First-principles data

- Ti occupying one Zr lattice site in an orthorhombic-phase Hf₀.₅Zr₀.₅O₂ stack with TiN(111) top and bottom electrodes and excess O at an areal density of 5.6 nm⁻², distance 3.0 Å to the electrode's outermost atomic plane, interface 2, bonds to 6 O, 6.3×10¹³ cm⁻²: r2SCAN meta-GGA (remark: one site in one model; the oxide holds a little charge at the Fermi level; only its sign was checked against measurements) change in n-type Schottky barrier height, ΔSBH_n (positive with rising EWF) 0.11 eV
- amorphous mixed oxide of indium, gallium and zinc in the atomic proportions 1:4:1, O atom (bonded to 1 In and 2 Ga; 3.11 Å from the defect) at interstitial H (charge -1; as a hydroxyl; nearest metals Ga at 2.2 Å, Ga at 2.7 Å, Ga at 2.7 Å, Ga at 2.8 Å and In at 3.0 Å): r2SCAN meta-GGA (remark: not checked against measurements; a learned potential made the glass; metals trap two of the electrons, and in HSE06 such forms are almost never as stable as charge +1; includes a lasting rearrangement of the glass; without the cell's charged background, about 0.2 eV higher per unit of positive charge; with the core hole its sign may differ) O 1s XPS binding energy shift (initial-state approximation) referenced to the mean of all O sites in the defect-free film -0.07 eV, initial-state O 1s core-level binding energy shift relative to the same atom in the defect-free structure 0.04 eV
- monoclinic (P21/c) ZrO2 with Al on 6.25% of the cation sites and H on 3.12% of the anion sites, stress-free, one quasi-random Zr30Al2O62H2 cell: DFT (PBEsol) (remark: not checked against measurements) E − E_Pca2_1 -39.8 meV per formula unit
- near-interface N vacancy in Al₂O₃/GaN(0001), d = 6.2 Å into GaN, interface 2: N-polar GaN(0001̄)/Al₂O₃: r2SCAN meta-GGA (remark: one site in one model; one charge is only metastable; the same calculation in HSE06 missed its lab check) thermodynamic charge transition level ε(+3/+2) referenced to the GaN valence band maximum -0.15 eV, thermodynamic charge transition level ε(+3/+1) referenced to the GaN valence band maximum -0.16 eV, thermodynamic charge transition level ε(+2/+1) referenced to the GaN valence band maximum -0.17 eV, thermodynamic charge transition level ε(0/-1) referenced to the GaN valence band maximum 2.52 eV
- Al₈SbAs₇ (F4̄3m), Cd(Al), site 16e of an ordered alloy, neighbours 3×As and 1×Sb, ⟨d⟩ = 2.49 Å: DD-RSH-CAM shortest Cd–As bond length, q = 0 2.58 Å, displacement of Cd from the lattice site in charge state 0 0.14 Å, shortest Cd–As bond length, q = -1 2.60 Å, displacement of Cd from the lattice site in charge state -1 0.09 Å
- AlN(101̄0) whose top Al and N atoms carry one OH and one H respectively, after Br has displaced 1.1 OH per nm², reaction OH(surface) + HBr(g) → Br(surface) + H2O(g), 0.93 nm² surface cell: RPBE//r2SCAN+rVV10 (remark: not checked against measurements; the starting surface has a lower form) cumulative average reaction energy up to this coverage, starting from zero -0.06 eV
- step Si₂H₆* + I* → SiH₃SiH₂* + HI* on Si-terminated NbSi₂(101̄2) at a pre-existing I coverage of 5.2 per nm², surface cell area 1.53 nm²: optB88-vdW//rev-vdW-DF2 (remark: the same calculation in rev-vdW-DF2 missed its lab check on clean surfaces' barriers; the barrier may be too high, as the path starts above the reactants' lowest state; the layer rearranges into a higher form than its reference, and a lower one may exist; it binds differently on the clean surface; the clean surface's value is doubtful) difference in gas-referenced transition-state energy between the covered and clean surfaces (covered − clean) 2.68 eV
- amorphous mixed oxide of indium, gallium and zinc in the atomic proportions 3:2:1, In atom (neighbours O at 2.08, 2.14, 2.22 and 2.33 Å; H at 1.76 Å; nearest metal Ga at 2.88 Å; 1.76 Å from the defect) at interstitial H (charge -1; as H on metal; nearest metals In at 1.8 Å, In at 2.2 Å, Ga at 3.0 Å, Zn at 3.6 Å and In at 3.7 Å): r2SCAN ΔSCF (remark: not checked against measurements; a learned potential made the glass; usually not the lowest form at this charge; includes a lasting rearrangement of the glass; without the cell's charged background, about 0.2 eV higher per unit of positive charge) In 3d chemical shift in binding energy, referenced to the average of all In sites in the defect-free film 0.37 eV
- polar o-ZrO₂ co-doped on the cation sublattice with Al (6.25%) and Ta (6.25%), film orientation (001), 0% biaxial strain, single quasi-random Zr₂₈Al₂Ta₂O₆₄ supercell, lowest unconstrained path located for switching 32 formula units: HSE06 on r2SCAN+rVV10 geometries computed E_gap (at the transition state) 5.45 eV
- reaction Hf(HN(CH3)2)(N(CH3)2)(NH2)(Cp)* → Hf(N(CH3)2)(NH2)(Cp)* + HN(CH3)2* on Hf/N-terminated HfN(100): rev-vdW-DF2 (remark: this method missed its lab check; the barrier may be far too high, as the path may not begin at the reactant's lowest pose; no saddle, as the path falls straight to the products) top of the proposed energy profile, referenced to the adsorbed reactant 0.45 eV
- gaseous BH2(iPr), name: isopropylborane: binary-encounter-Bethe (BEB) theory on G0W0 levels//ωB97X-D3(BJ) (remark: this method missed its lab check) peak electron-impact TICS 11.7 Å²
- c-BN, V(N)-Mg(B) pair, global-minimum configuration found for each charge state: r2SCAN meta-GGA (remark: not checked against measurements) minimum principal component of the elastic dipole tensor for q = 0 (positive = expansive) 11.1 eV, intermediate principal elastic dipole component, charge 0 (sign convention: positive = expansive) 15.9 eV, maximum eigenvalue of the elastic dipole tensor Pij for q = 0 (positive = expansive) 15.9 eV
- a-In-Ga-O (cation ratio In:Ga = 1:1), O atom (bonded to 1 In and 2 Ga; 2.92 Å from the defect) at an O vacancy with one H 2.1 Å away (charge -1; as H on metal; the missing O was bonded to 1 In and 2 Ga; the metals nearest to the vacant site are Ga at 1.4 Å, In at 1.7 Å, Ga at 2.5 Å, Ga at 3.4 Å and Ga at 3.4 Å): HSE06 on r2SCAN geometries (remark: such values missed their lab check; a learned potential made the glass; the structure isn't a minimum in HSE06; metals trap two of the electrons, and in HSE06 such forms are almost never as stable as charge +1; the sign means little, as η is near 1) NQCC C_Q for ¹⁷O 3.83 MHz
- protonolysis reaction WCl₅(g) + HBr(g) → WBrCl₄(g) + HCl(g): ωB97M-V//ωB97X-D3(BJ) (remark: this method missed its lab check on transition metals' reaction enthalpies; strong spin-orbit coupling is left out) ΔH_rxn at 298 K -3.3 kJ mol⁻¹, ΔGr at 1 bar and 100 °C -5.3 kJ mol⁻¹, ΔGr at 1 bar and 200 °C -5.8 kJ mol⁻¹, ΔGr at 1 bar and 300 °C -6.2 kJ mol⁻¹, ΔGr at 1 bar and 400 °C -6.7 kJ mol⁻¹
- amorphous In-Zn oxide (In:Zn = 5:1), O atom (neighbours In at 2.08 Å (which has 5 O), In at 2.12 Å (5 O), In at 2.15 Å (6 O); 3.88 Å from the defect) at an O vacancy (charge 0; the missing O was bonded to 3 In; nearest metals In at 1.6 Å, In at 1.7 Å, In at 2.0 Å and In at 3.8 Å), 1 eV broadening, energy scale calibrated to ZnO's measured peak: LAK with a full core hole on r2SCAN geometries (remark: such values missed their lab check; a learned potential made the glass) O K-edge absorption onset at a cross section of 0.25 Mb 531.19 eV, E_centroid (O K-edge XAS, 528–548 eV) 538.56 eV, location of the 1st of 4 maxima in the O K-edge absorption cross-section 532.6 eV, position of the 2nd of 4 oxygen K-edge absorption peaks 535.0 eV, photon energy at the 3rd of 4 O K-edge absorption maxima 537.0 eV, position of the 4th of 4 absorption peaks at the O K edge 543.9 eV
- α-cristobalite SiO₂(101) with a single-silanol surface concentration of 4.9 × 10¹⁴ cm⁻², reaction Ge-O-H* + AlMe3 → Ge-O-AlMe2* + CH4 (next cycle's ligand exchange; following O-H* + GeCl4 → O-GeCl3* + HCl and then O-GeCl3* + H2O → O-GeCl2(OH)* + HCl and then O-GeCl2(OH)* + H2O → O-GeCl(OH)2* + HCl and then O-GeCl(OH)2* + H2O → O-Ge(OH)3* + HCl; the grafted Ge is bonded to one O of the surface), 1.63 nm² supercell: r2SCAN+rVV10 ZPE correction to the activation energy relative to the adsorbed state -0.08 eV, vibrational zero-point contribution to the saddle-point energy relative to the reactants at infinite separation -0.01 eV, zero-point energy correction to the adsorption energy before reaction 0.07 eV, vibrational zero-point energy of the separated products relative to the separated reactants 0.05 eV
- interstitially incorporated Ir in amorphous Ta₂O₅, charge state -1, EF at midgap, averaged over the lowest-energy site of each cell: r2SCAN+rVV10 on r2SCAN geometries (remark: not checked against measurements; a learned potential made the glass) solution energy relative to bulk Ir 3.78 eV, solution energy relative to an isolated Ir atom -3.80 eV
- Zr diffusion along the (10-11)[1-210] symmetric tilt grain boundary in hcp Ru: DFT (PBEsol) (remark: the same calculation in r2SCAN missed its lab check) segregation energy relative to the most stable site in bulk Ru (negative = favourable) -0.61 eV
- B on Si's site with added H near the interface of pseudomorphic Si0.75Ge0.25 on Si(001), 3.4 angstroms inside the silicon from interface 1: HISS (remark: one site in one model; a metastable level in HSE06; the passivant doesn't stay bonded at the defect; the same calculation in HSE06 missed its lab check) thermodynamic charge transition level ε(-1/-2) referenced to the Si₀.₇₅Ge₀.₂₅ valence band maximum 0.68 eV
- V_Ga near the interface of pseudomorphic Al₀.₂₅Ga₀.₇₅N on GaN(0001), 1.6 Å into the GaN from interface 2, the N face, (000-1), of GaN against Al0.25Ga0.75N, at a site bonded to 4 N, Fermi level at the VBM of GaN, against α-Ga: r2SCAN meta-GGA (remark: one site in one model; the defect moves or rebonds away from this site; not checked against measurements) defect formation energy in charge state +4 7.53 eV, defect formation energy in charge state +3 7.08 eV, defect formation energy in charge state +2 7.51 eV
- a-In-Ga-O (cation ratio In:Ga = 1:2), O atom (bonded to 2 In and 1 Ga; 2.39 Å from the defect) at interstitial H (charge -1; as H on metal; nearest metals Ga at 1.5 Å, Ga at 1.9 Å, Ga at 2.8 Å, In at 3.0 Å and Ga at 3.1 Å): HSE06 on r2SCAN geometries (remark: such values missed their lab check; a learned potential made the glass; usually not the lowest form at this charge) NQCC C_Q for ¹⁷O 5.54 MHz
- second transition state in the aqueous cleavage of the Si-Si bond of SiH3-SiH3 (a cluster model of silicon) by water, 4 further explicit waters, in pure water, associative path; at this point: Si-Si breaks: B3LYP-D4/C-PCM Si–Si distance to the leaving group 2.868 Å, unsigned wavenumber of the imaginary mode 52 cm^-1
- monoclinic ZrO₂ (P2₁/c), Y(Zr)-N(O) pair, charge +3, spin 1/2, on the O site with 3 Zr at a mean 2.09 Å, about C1 symmetry, nucleus: N with 2 O at 1.34 to 1.36 Å and 2 Zr at 2.42 to 2.62 Å, part of the defect and with the most spin: HSE06 hybrid DFT smallest-magnitude principal value of the ¹⁴N hyperfine tensor 0.38 MHz, intermediate-magnitude principal value of the ¹⁴N hyperfine tensor 1.93 MHz, largest-magnitude principal value of the ¹⁴N hyperfine tensor 122 MHz, core spin-polarisation contribution to the ¹⁴N Fermi contact term -39.7 MHz
- In3AlAs4 (P-43m), Be on In's site, an ordered alloy: DD-RSH-CAM (remark: this method missed its lab check) q_max (stable charge states) 0.00 e, lowest stable charge state q -1 e
- HfSiO₄ (I4₁/amd), P(Si)-F(O) pair, global-minimum configuration found for each charge state: HSE06 hybrid DFT (remark: not checked against measurements) min eig(Pij), elastic dipole tensor, q = -4, EF − E_VBM = 0 (positive for expansion) 18.7 eV, intermediate principal value of the force dipole tensor (elastic dipole, positive for dilation of the crystal) in the -4 charge state, EF at the valence band top 26.5 eV, largest principal elastic dipole component, q = -4, Fermi level referenced to and set at the VBM (positive sign for lattice dilation) 36.9 eV
- adsorbed AlH(CH₃)Cl → adsorbed Al(CH₃)Cl + adsorbed H on θ-CuAl₂(101) with Al/Cu termination: RPBE//rev-vdW-DF2 (remark: this method puts whole depositions too far uphill) reaction energy with each species adsorbed separately -0.16 eV
- TiSi (Pnma), vacancy-assisted cobalt migration, Si-site substitution plus Si vacancy, b < c < a cell convention: r2SCAN meta-GGA (remark: not checked against measurements) binding energy of the solute–vacancy pair (positive values mean binding) 0.28 eV
- interstitially incorporated Co in amorphous ZrSiO₄, q = +2, mean over supercells: r2SCAN meta-GGA (remark: a learned potential made the glass) Bader charge of Co in the initial state of the migration 1.35 e, net spin moment at the start of migration 3 μB, Co nearest-neighbor distance before migration 1.88 Å, strain energy of the glass in the initial state of migration 2.15 eV
- amorphous mixed oxide of indium, gallium and zinc in the atomic proportions 2:3:1, O atom (bonded to 4 In at 2.10 to 2.24 Å), pristine structure from quench run 5: r2SCAN with semicore states (remark: such values missed their lab check; a learned potential made the glass) NQCC C_Q for ¹⁷O -1.44 MHz
- the reaction AlH2(acac)* → AlH(acac)* + H* on Co(0001), acac: acetylacetonate: optB88-vdW//rev-vdW-DF2 (remark: this method puts whole depositions too far uphill) reaction energy with each species adsorbed separately -0.92 eV
- single Ir dopant replacing a host atom 2.2 Å under the Rh(111) surface: BEEF-vdW on rescaled rev-vdW-DF2 geometries (remark: the same calculation in rev-vdW-DF2 missed its lab check on pure metals) substitution energy of Ir for Rh relative to bulk Ir and bulk Rh -0.06 eV, ΔE_seg (this site minus the equivalent site at 4.3 Å depth) 0.00 eV
- YAG (Y3Al5O12) (Ia-3d), interstitial Pd: r2SCAN meta-GGA (remark: the spin is unsure; a lower state may be missing) N_unpaired (q = +4) 0.0, N_unpaired (q = +3) 1, N_unpaired (q = +2) 0.0, N_unpaired (q = +1) 1, N_unpaired (q = 0) 0.0, Pd local moment for q = +3 (PAW sphere) 0.56 μB